Computed values

formula, symmetry, case, method, remark, isotropic hyperfine interaction with the ²⁹Si nucleus [MHz], ²⁹Si anisotropic HFCC A_aniso (A∥ = A_iso + 2A_aniso) [MHz]
diamond cubic Si, Fd-3m, "B on Si's site next to interstitial C, charge 0, spin 1/2, about C2v symmetry, nucleus: Si with 4 Si at 2.34 to 2.36 Å, 4.55 Å from the atom with the most spin, mean of 4 alike", HSE06, the isotropic part lacks core polarization, -3.53, -1.10